Simulation summary

When interstitial Nb in Nb2P4O15 (P21) is calculated with r2SCAN with HSE06 band edges, the number of unpaired spins in charge state +5 is 0.00, the number of unpaired spins in charge state +4 is 1, the number of unpaired spins in charge state +3 is 0.00, the number of unpaired spins in charge state +2 is 1 and the number of unpaired spins in charge state 0 is 1.

When an Al_Zn center in ordered Mg0.25Cd0.25Zn0.5Se (I-42m) is calculated with HSE, the ε(0/1+) − Ev is 2.40 eV and the Ec − ε(0/1+) is 0.03 eV.

When a Ni_Cu center in stannite Cu2CdSiTe4 (I-42m) is calculated with r2SCAN+rVV10 with HSE06 band edges, the zero-phonon line for electron capture in charge state +1 is 0.93 eV, the lattice reorganization energy λ (e⁻ capture, initial q = +1) is 0.07 eV, the peak photon energy emitted if electron capture by the +1 charge state is radiative is 0.85 eV and the full width at half maximum of the emission band at room temperature for electron capture at charge +1 is 0.15 eV.

We ran r²SCAN on a dilute solid solution of sulfur in beta-Sn (I41/amd) (remark: it replaces Sn) and found that its E_sol relative to the pure solute element is 0.04 eV, its ΔV is -6.6 Å³ per solute atom and its E_bind of the solute with its most strongly bound neighboring vacancy is 0.33 eV.

We ran HSE on a random solid solution of Cd0.25Mg0.75SiAs2 (I-42d) and found that its calculated energy gap is 1.79 eV.

We ran r2SCAN+rVV10 on NbS2 (R3m) (layer: kind 2 of 3) and found that its energy cost of exfoliation per unit area (ΔE_exf) is 23.9 meV/Å^2, its exfoliation energy E_exf is 78 meV/atom, its exfoliation energy for a more favorable stacking order is 24.6 meV/Å^2, its Fermi-level DOS of the isolated layer is 0.64 per eV per atom and its work function of the layer is 5.45 eV.

When a (111)-oriented surface of CaAu3Ga (Pa-3) (outermost layer 3 Au, subsurface 3 Ga) is calculated with r²SCAN, the Δz of surface Au (positive away from the slab center) is -0.32 Å.

When a F_Se center in BiCuOSe (P4/nmm) (at the allowed chemical potentials that minimize its formation energy) is calculated with r2SCAN with HSE06 band edges, the formation energy (charge +1, Fermi level at VBM) is 0.57 eV, the formation energy (charge 0, Fermi level at VBM) is 1.71 eV and the formation energy (charge -1, Fermi level at VBM) is 2.89 eV.

We ran HSE on a (001)-oriented surface of Mg4VN4 (P-1) (outermost layer a half-occupied layer of Mg, subsurface N, from the bulk band edges) and found that its ionization potential is 4.12 eV.

When a (110)-oriented surface of zinc blende BP (F-43m) (outermost layer BP, subsurface BP) is calculated with r²SCAN, the calculated band gap at the surface is 0.62 eV.

When the (100) surface of LaCuMgS3 (P21/m) (ending in S over Mg, from the bulk band edges) is calculated with HSE, the electron affinity (EA) is 4.34 eV.

When S on P's site in Ba3SnP3 (P21/c) (site 4e at 0.26 0.7 0.87) is calculated with HSE, the ε(1-/1+) − Ev is 0.94 eV and the Ec − ε(1-/1+) is 0.44 eV.

When a (010)-oriented surface of KCu2VS4 (Ama2) (outermost layer S, subsurface K) is calculated with r²SCAN, the Δz of surface S (positive away from the slab center) is 0.02 Å.

We ran r2SCAN with HSE06 band edges on a Br_Se center in RuAsSe (P21) (site 2a: 0.35 0.88 0.88) (remark: further charges may be stable) and found that its ε(0/1+) − Ev is 1.43 eV and its Ec − ε(0/1+) is 0.26 eV.

When a Mn_Cd center in ordered Hg0.5Cd0.5O (C2/m) is calculated with r2SCAN with HSE06 band edges (remark: further charges may be stable; The perfect crystal gains by a distortion that a defect or a carrier set off in another calculation, so it is probably unstable at 0 K, and these numbers are for the undistorted form), the number of unpaired spins in charge state +2 is 3.

When a K_Cu center in KBi2CuS4 (Cmc21) (at the allowed chemical potentials that minimize its formation energy) is calculated with r2SCAN with HSE06 band edges, the formation energy with the Fermi level at midgap is 2.22 eV.

When a random alloy of Lu0.25Bi0.75VO4 (I41/a) is calculated with r²SCAN, the mean separation between nearest-neighbor lutetium and oxygen atoms is 2.35 Å and the mean separation between nearest-neighbor bismuth and oxygen atoms is 2.44 Å.

When a V_O center in BaCa2MgSi2O8 (P-3) (6g (0.12, 0.35, 0.68)) is calculated with r2SCAN with HSE06 band edges (remark: further charges may be stable), the number of unpaired spins in charge state +2 is 0.00, the number of unpaired spins in charge state 0 is 0.00, the number of unpaired spins in charge state -1 is 1 and the number of unpaired spins in charge state -2 is 0.00.

We ran r2SCAN with HSE06 band edges on N on O's site in LaPdSbO6 (P312) and found that its FWHM at room temperature of the luminescence from hole capture by a centre of charge -1 is 0.53 eV.

When a F_O center in Ca4Ta2O9 (P21/c) (Wyckoff position 4e at (0.2, 0.7, 0.63)) is calculated with r2SCAN with HSE06 band edges (remark: further charges may be stable), the ε(0/1+) − Ev is 4.83 eV and the Ec − ε(0/1+) is 0.75 eV.

When a Cd_Zn center in ordered Cd0.875Zn0.125Te (F-43m) (at the allowed chemical potentials that minimize its formation energy) is calculated with r2SCAN+rVV10 with HSE06 band edges (remark: Its formation energy is below zero at every Fermi level, so either the crystal takes up this defect in bulk, or a competing phase that would limit it isn't listed), the formation energy with the Fermi level at midgap is -0.13 eV.

We ran r2SCAN with HSE06 band edges on F on Te's site in BeTe (F-43m) and found that its FWHM at room temperature of the luminescence from hole capture by a centre of charge 0 is 0.37 eV.

When the (103) surface of AgCuCdGeSe4 (I-4) (ending in Ag over Se, from the bulk band edges) is calculated with r2SCAN+rVV10, the electron affinity (EA) is 5.05 eV.

We ran r²SCAN on Y2ZrS5 (Pnma) and found that its volume is 20.4 Å^3/atom.